Computed values

We ran DFT (PBEsol) on Co1 Ru1 Zr4 (I422, #97) and found that its formation energy is -0.32 eV atom⁻¹. When Fe4 In1 Ti1 (F-43m, #216) is calculated with OFR2 (remark: doubtful: it includes the strain energy of another functional's geometry), the formation energy is -0.16 eV atom⁻¹. We ran DFT (PBEsol) on La2 Pt5 Si2 (P4/mmm, #123) and found that its formation energy is -1.02 eV atom⁻¹. When Cu2 O6 Sn3 Zn1 (P4mm, #99) is calculated with DFT (LDA) (remark: doubtful: it includes the strain energy of another functional's geometry), the formation energy is -1.25 eV atom⁻¹.